In₅AlN₆ (Cm)
functional: GGA-PBEsol
average of the 4 shortest interatomic distances from the Al site: 1.955 Å

BaNi2GeAs (C2/m), +1% uniaxial strain along [010]
functional: GGA-PBEsol
mean atomic volume: 20 A^3/atom

PbZnSSe (P-6m2), on the lattice of SnZnSSe
functional: PBE0
calculated smallest valence-to-conduction band gap at the same k-point: 1.959 eV

ordered In₀.₈Al₀.₂As (R3m)
functional: rSCAN
remark: doubtful: it includes the strain energy of another functional's geometry
formation energy per atom: -0.4 eV per atom

TaSe4 (P4/mcc)
functional: vdW-DF-C09
mean atomic volume: 22 A^3/atom

paraelectric SbSI (Pnma), +1.2% uniaxial strain along [010]
functional: HSE06@PBE
calculated smallest valence-to-conduction band gap at the same k-point: 2.417 eV
experiment: unstrained SbSI (paraelectric, Pnma): smallest direct gap 1.88 eV (along c, 298 K, E parallel to c, absorption edge)

VSiCSn (Pmm2)
functional: LDA
remark: not the ground state; doubtful
N(E) within ~0.2 eV of E_F: 0.959 states/eV per atom
average band velocity magnitude at E_F: 1.994 10⁵ m/s

SnGe3 (P3m1)
functional: GGA-PBEsol
minimum optical phonon frequency ω_min at the Γ point (imaginary modes negative): 37.12 cm^-1

Mg₃Au (P6₃/mmc), +0.8% biaxial strain in the (0001) plane
functional: GGA-PBEsol
N(E) within ~0.2 eV of E_F: 0.310 states/eV per atom
E_strained − E_unstrained: 1.107 meV/atom
mean in-plane normal stress in the tension-positive convention: 1.196 GPa

NbTaV2O8 (Pm), +1.5% biaxial strain in the (001) plane
functional: GGA-PBE
N(E) within ~0.4 eV of E_F: 0.400 states/eV per atom
spin polarization around the Fermi energy: 76.29 %
largest single-site spin moment (m_max): 1.803 μ_B
E_strained − E_unstrained: 3.981 meV/atom
mean in-plane normal stress in the tension-positive convention: 3.844 GPa

BaTiInSi₂ (Cmmm)
functional: PET-OMat-S (machine-learned potential)
remark: without LO-TO splitting
highest Γ-point phonon frequency: 427 cm^-1

WSTe (R3m), +1% biaxial strain in the (0001) plane, other dimensions held
functional: PBE+D3(BJ)
ε_s: 16

TaBaSe₂ (P6̄m2)
functional: PET-OMAD-S (machine-learned potential)
mean atomic volume: 26 A^3/atom

Cr3Si (Pm-3n), at 16 GPa
functional: GGA-PBE
a-axis lattice constant: 4.433 Å
density ρ: 7.017 g/cm^3
average nearest-neighbor distance ⟨d_NN⟩: 2.282 Å
distance from silicon to the closest atom in its first coordination shell: 2.478 Å
longest Si–X distance (X = first-shell neighbor): 2.478 Å
relative volume change: -5.566 %
experiment: Cr3Si (A15, Pm-3n) at ambient pressure: a = 4.555 Å, density 6.52 g/cm³ (pycnometric)

Ga4AlAs5 (R3m)
functional: GFN1-xTB (tight binding)
mean atomic volume: 24 A^3/atom

ZrN (P63/mmc), on the lattice of NbN
functional: LAK
N(E) within ~0.2 eV of E_F: 0.320 states/eV per atom

La₂NiMnS₆ (Fm3̄m), at 2.5 GPa
functional: PET-OMat-S (machine-learned potential)
mean atomic volume: 19 A^3/atom

Cd₅S₂SeTe₂ (I4̄m2)
functional: PBE+D3(BJ)
remark: doubtful: it includes the strain energy of another functional's geometry
formation energy per atom: -0.5 eV per atom

Hf₂CN (Cm)
functional: LDA
remark: doubtful: it includes the strain energy of another functional's geometry
energy relative to the ordered C2/m structure: -8.325 meV/atom

EuAlF₄Cl (Pmmn)
functional: PBE+U
mean atomic volume: 16 A^3/atom

Fe₂PtCo (Cmmm)
functional: GGA-PBEsol
formation energy per atom: 0.0 eV per atom

CoNi₂Cu (P2/m)
functional: GGA-PBE
net spin moment: 0.7 Bohr magnetons per atom

PbSiPAs (R3m), at 4 GPa
functional: r2SCAN+rVV10
remark: doubtful
N(E) within ~0.2 eV of E_F: 0.276 states/eV per atom

W₄CoCu (R3̄m)
functional: EAM (force field)
remark: doubtful: it relaxed to a cell whose proportions differ from the given one's by over 8%
single-crystal elastic constant C44: 42.57 GPa
ν_H: 0.404
polycrystalline longitudinal sound velocity: 4.332 km/s
speed of sound (shear waves, polycrystal): 1.742 km/s
elastic-constant Debye temperature T_D: 228.0 K